Calculated properties

MnIn(BO3)2 (P-1, #2), 600 K
functional: r2SCAN+U
cubic-to-harmonic force ratio in percent at classical thermal displacements: 18
percentage of the inverse lifetime of heat-carrying phonons due to four-phonon collisions: 8
percentage of κ_lat carried by phonon coherences: 8

Zr7O11N2 (P1, #1)
functional: r2SCAN meta-GGA
remark: signs depend on the cell's orientation
piezoelectric strain coefficient d31: -3.0 pC/N
piezoelectric strain coefficient d32: 2.0 pC/N
piezoelectric strain coefficient d33: 4.4 pC/N
piezoelectric strain coefficient d34: -2.4 pC/N
piezoelectric strain coefficient d35: -14.4 pC/N
piezoelectric strain coefficient d36: 0.2 pC/N

MgMnV(PO4)2F2 (P-1, #2), 300 K
functional: r2SCAN+U
median mean free path Λ of thermal energy carriers: 11 nm
median group speed of heat-conducting phonon modes: 3.4 km s⁻¹
median lifetime of heat-carrying phonons: 3.5 ps

Ag2HgGeSe3S (Cm), holes
functional: r2SCAN + spin-orbit coupling
remark: The undoped crystal's own electrons and holes change the coefficient by 10 μV/K or more up to 10¹⁹ per cm³ at 600 K and up to 10²⁰ at 900 K, and the second set's often at heavier doping and lower temperature too. Those values, of which some even have their sign reversed, hang on the gap, and on giving electrons and holes the same relaxation time. r2SCAN usually makes a gap too narrow. HSE06 gives these bands a gap of 0.82 eV
peak thermoelectric power factor per relaxation time at room temperature for a thermopower magnitude of 100 μV/K or more: 11 ×10¹⁰ W/(m K² s)